RPBE//r2SCAN+rVV10 run on non-crystalline HfO₂ with 6.7 surface OH per nm², reaction O-H* + Ta(NtBu)(NEt2)3 → O-Ta(NtBu)(NEt2)2* + HNEt2 (first ligand exchange), 1.19 nm² surface cell (remark: r2SCAN+rVV10 missed its lab check on barriers; a barrierless path may exist; one patch of a glass that a learned potential made; other bonds change too) finished: ΔE‡_overall, largest rise from any state to a subsequent one, desorption step included = 1.34 eV
r2SCAN run on amorphous ternary oxide containing indium and gallium in a mole ratio of 2 to 1, O atom (bonded to 3 In and 1 Ga; 2.94 Å from the defect) at an O vacancy with one H 2.6 Å away (charge -1; as H on metal; the missing O was bonded to 3 In and 1 Ga; the metals nearest to the vacant site are In at 1.7 Å, Ga at 2.2 Å, In at 2.2 Å, Ga at 2.5 Å and Ga at 3.5 Å) (remark: not checked against measurements; a learned potential made the glass; metals trap two of the electrons, and in HSE06 such forms are almost never as stable as charge +1; without the cell's charged background, about 0.2 eV higher per unit of positive charge; with the core hole its sign may differ) finished: initial-state O 1s core-level binding energy shift relative to the O average in the defect-free film = 0.15 eV, O 1s binding energy shift without final-state effects, relative to the same atom in the absence of the defect = -0.18 eV
PBEsol ΔSCF on r2SCAN+rVV10 geometries run on (2×1)-reconstructed Si₀.₅Ge₀.₅(100) with each dimer atom capped by a single Cl, O atom (bonded to Si and Ge of the surface) of reacted O3 (split into 2 × O (on Si) and O (on Ge and Si)), 0.82 nm⁻² coverage (remark: not checked against measurements; one random arrangement of the alloy; other products may be lower) finished: O 1s core-level shift (CLS) from O bonded to O in the free O₃ molecule = -5.18 eV
r2SCAN ΔSCF on r2SCAN+rVV10 geometries run on bare wurtzite ZnO(10-10), surface Zn atom (bonded to 3 O, and to I of the adsorbate; level with the adsorbate-free surface's top heavy atom) beside reacted SiH2I2 (split into H2ISi (on O and Zn) and I (on Zn)), coverage 0.75 per nm² (remark: its lab check passed, but had no case like this; its calibration, in a metal, may not carry over; other products may be lower) finished: Zn 2p3/2 binding energy (referenced to the vacuum level of the adsorbate-free surface, calibrated to one measured line) = 1026.43 eV
r2SCAN+rVV10//rev-vdW-DF2 run on SiH2Cl adsorbed on Si-terminated tetragonal MoSi2(112) precovered with 3.6 (Cp) per nm², surface cell area 1.65 nm² (remark: the same calculation in rev-vdW-DF2 missed its lab check on clean surfaces; an adsorbed state may be short-lived; the search may have missed a lower arrangement of the layer; the clean surface's cell may differ in width) finished: change in E_ads with respect to the pristine surface (positive = less strongly bound) = 0.87 eV
r2SCAN run on gallium antimonide (GaSb) (space group F4̄3m), under uniaxial tension along [210], all other stress components relaxed finished: true stress in tension at 1% strain = 0.79 GPa, true stress in tension at 2.5% strain = 1.90 GPa, true stress in tension at 5% strain = 3.66 GPa, true stress in tension at 7.5% strain = 5.27 GPa, true stress in tension at 10% strain = 6.69 GPa, true stress in tension at 12.5% strain = 7.87 GPa
RPBE//rev-vdW-DF2 run on SiH₃SiH₂(ads) on Si-precovered Rh(211) with an Si areal density of 3.7 × 10^14 cm⁻², surface cell area 1.07 nm² (remark: the same calculation in rev-vdW-DF2 missed its lab check on clean surfaces; a bond is so stretched that an adsorbate may be little more than its pieces; a pose with a barely broken bond is lower; an adsorbed state may be short-lived; the clean surface was searched harder than the layer) finished: change in E_ads with respect to the pristine surface (positive = less strongly bound) = 0.28 eV
r2SCAN run on single O atom inserted into amorphous Ta₅₀Si₂₀N₃₀, one amorphous cell, bottleneck saddle of the minimum-barrier percolation path, Si 1.75 Å, Ta 2.05 Å, Ta 2.19 Å, Ta 2.21 Å nearby, zero-point energy excluded (remark: not checked against measurements; a most stable site has a host atom moved to another place, and a lower one may have been missed; for H in metallic glasses such barriers are mostly above the measured ones; a learned potential made the glass) finished: diffusivity activation energy (Ea) = 2.74 eV
HSE06 on r2SCAN geometries run on amorphous ternary oxide containing gallium and zinc in a mole ratio of 1 to 2, Zn atom (bonded to 4 O; 3.81 Å from the defect) at an O vacancy holding two H (charge 0; as two H on metals; the missing O was bonded to 2 Ga and 1 Zn; nearest metals Zn at 1.7 Å, Ga at 2.3 Å, Ga at 2.3 Å, Zn at 3.4 Å and Ga at 3.4 Å) (remark: such values missed their lab check; a learned potential made the glass) finished: C_Q (e²qQ/h) of ⁶⁷Zn = 19.6 MHz
rev-vdW-DF2 run on hydroxylated rutile SnO2(110), with 4.7 terminal OH and 4.7 bridging OH per nm², ordered monolayer of the aminosilane C12H29NSi (O-H* + R-SiMe2(NMe2) → O-SiMe2R* + HNMe2, R = octyl), Γ = 2.33 molecules nm⁻², 1/cell (remark: not checked against measurements; sensitive to the slab's thickness) finished: per-molecule reaction energy ΔEr (from the uncoated surface and gaseous reactant, ΔEr < 0 favorable) = -1.14 eV, ΔE_rxn per unit area (vs uncoated surface + gas, negative if exothermic) = -2.7 eV/nm²
r2SCAN on HSE06 geometries run on α-quartz GeO₂, Hf–Hf defect pair (HfGe–HfGe), charge +1, spin 1/2, about C1 symmetry, nucleus: Hf with 5 O at 1.92 to 2.28 Å, part of the defect, 2.13 Å from the atom with the most spin (remark: a lower, rearranged state exists) finished: net unpaired spin inside the atomic Voronoi polyhedron = -0.023 electrons
r2SCAN ΔSCF on r2SCAN+rVV10 geometries run on bare β-Ga2O3(010), surface Ga atom (bonded to 5 O; 1.7 Å below the adsorbate-free surface's top heavy atom) beside reacted AlCl3 (split into AlCl2 (on Ga and O) and Cl (on Ga)), coverage 0.73 per nm² (remark: its lab check passed, but had no case like this; the surface is metastable, as it has a lower form; other products may be lower) finished: Ga 2p3/2 CLS relative to the substrate component = 0.58 eV, Ga 2p3/2 CLS in the initial-state approximation, relative to the substrate peak = 0.60 eV, Ga 2p3/2 final-state shift vs. the substrate line = -0.02 eV
LAK on r2SCAN geometries run on amorphous In-Zn oxide (In:Zn = 1:3), O atom (bonded to 1 In and 3 Zn; 3.87 Å from the defect) at an O vacancy holding two H (charge 0; as two H on metals; the missing O was bonded to 1 In and 3 Zn; nearest metals In at 2.0 Å, Zn at 2.1 Å, Zn at 2.1 Å, Zn at 2.3 Å and In at 3.3 Å) (remark: such values missed their lab check; a learned potential made the glass) finished: C_Q (e²qQ/h) of ¹⁷O = -1.78 MHz
HSE06 ΔSCF on r2SCAN+rVV10 geometries run on hydroxylated (001) face of anatase-phase TiO₂ bearing 4.7 terminal OH groups per square nanometer, surface O atom (bonded to 2 Ti, and to Si of the adsorbate; 0.9 Å below the adsorbate-free surface's top heavy atom) beside intact adsorbed Si(nPr)(OMe)3, 0.78 nm⁻² coverage (remark: its lab check passed, but had no case like this; the real surface's full reconstruction is left out) finished: O 1s binding energy (referenced to the vacuum level of the adsorbate-free surface, calibrated to one measured line) = 536.52 eV, O 1s CLS relative to the substrate component = 0.76 eV
r2SCAN ΔSCF run on wurtzite GaN (space group P6₃mc), As–Li defect pair (AsN–LiGa), charge -2, atom: Li with 4 N at 2.00 to 2.59 Å, 1 As at 2.26 Å and 3 Ga at 2.73 Å, part of the defect (remark: such values missed their lab check, which had only other elements) finished: Li 1s XPS chemical shift vs. Li on the Ga site (q = -2) = 0.19 eV, initial-state Li 1s binding-energy shift with respect to the Li_Ga defect with charge -2 = 0.49 eV, final-state relaxation contribution to the Li 1s BE shift (reference: Li on the Ga sublattice at charge -2) = -0.30 eV
RPBE run on Ti diffusion along the coincidence interface of Ru(0001) with Si-terminated 3C-SiC(111), surface cell ratio 4:3, misorientation 30°, ε1 = 1.4% and ε2 = 1.4% in SiC (remark: the same calculation in r2SCAN missed its lab check; an idealized interface) finished: sum of migration energy along [21̄1̄0] and any defect formation energy = 4.33 eV, sum of migration energy along [011̄0] and any defect formation energy = 4.33 eV, minimum activation energy over directions, referenced to bulk diffusion = -0.40 eV, activation energy in the easiest direction minus the bulk value, plus the segregation energy = -1.29 eV